Simulation summary

pristine AlN (10-10) facet, F atom (bonded to Al of the surface; one of 2 alike) of reacted XeF2 (split into Xe (on Al) and 2 × F (on Al)), coverage 1.08 per nm²
functional: r2SCAN+rVV10
remark: other products may be lower
bond length F-Al (to the surface): 1.67 Å
height above the adsorbate-free surface's top heavy atom: 1.6 Å